Computed values

Cl3KSn (space group R3c) / r2SCAN+rVV10 / mean Bader atomic volume of potassium 22.7 Å³ / mean Bader atomic volume of tin 26.2 Å³ / mean Bader atomic volume of chlorine 34.2 Å³